formula  case  functional  mean C–Ga distance over 4 neighbors of the defect C atom in a 64-site cell with one k-point [Å]  total spin magnetic moment [μ_B]
GaAs  C_As–Te_As, charge 0, Cs symmetry  r²SCAN  2.048  0